First-principles data

Q: What does DFT (r2SCAN) give for scandium monosilicide (ScSi) [No. 62]?
A: The elastic shear modulus is 80 GPa and the Young's modulus is 192 GPa.

Q: What does r²SCAN+rVV10 give for Ga$_4$Al$_2$O$_9$ [No. 165]?
A: The elastic shear modulus is 122 GPa and the Young's modulus is 313 GPa.

Q: What does DFT (r2SCAN) give for Ag2MgSiS4 [I-42m]?
A: The elastic shear modulus is 18 GPa and the Young's modulus is 49 GPa.

Task: estimate the DFT-PBEsol result for ZrNi$_2$Si$_3$ [No. 139].
Answer: elastic shear modulus 102 GPa and Young's modulus 256 GPa

Task: estimate the DFT (r2SCAN) result for Ca$_3$Ag$_3$SiP$_2$ [No. 189].
Answer: elastic shear modulus 42 GPa and Young's modulus 105 GPa

Task: estimate the r²SCAN+rVV10 result for TaWMo [No. 42].
Answer: elastic shear modulus 109 GPa and Young's modulus 288 GPa

Q: What does r²SCAN+rVV10 give for Y$_3$GaC$_3$ [No. 51]?
A: The elastic shear modulus is 55 GPa and the Young's modulus is 138 GPa.

Task: estimate the DFT (r2SCAN) result for PbLaCuS$_3$ [No. 62].
Answer: elastic shear modulus 32 GPa and Young's modulus 83 GPa

Task: estimate the r²SCAN+rVV10 result for Fe$_2$IrGa [No. 216].
Answer: elastic shear modulus 52 GPa and Young's modulus 144 GPa

Q: What does DFT (r2SCAN) give for WBe12 [I4/mmm]?
A: The elastic shear modulus is 170 GPa and the Young's modulus is 369 GPa.

Task: estimate the r²SCAN+rVV10 result for CeAg3Te3 [R-3].
Answer: elastic shear modulus 14 GPa and Young's modulus 37 GPa

Task: estimate the DFT (r2SCAN) result for K$_2$Pd$_3$S$_4$ [No. 70].
Answer: elastic shear modulus 10 GPa and Young's modulus 28 GPa